Simulation summary

4H-SiC (P6₃mc, No. 186), substitutional vanadium impurity at the Si site neighboring a substitutional As impurity at the Si site, 4H polytype, charge +1, spin 1/2, on the hexagonal site of Si and the quasi-cubic site of Si, about Cs symmetry, nucleus: V with 4 C at 1.94 to 2.02 Å, part of the defect and with the most spin by r2SCAN on HSE06 geometries -> integrated spin magnetization in the atom's Voronoi volume 0.965 electrons
monoclinic HfO2 (P21/c), Lu on Hf's site next to W on Hf's site, charge 0, spin 1/2, about C1 symmetry, nucleus: Lu with 7 O at 2.14 to 2.33 Å, part of the defect, 3.3 Å from the atom with the most spin by HSE06 hybrid DFT -> integrated spin magnetization in the atom's Voronoi volume 0.001 electrons, atomic s spin population ρs (PAW sphere) 0.001 electrons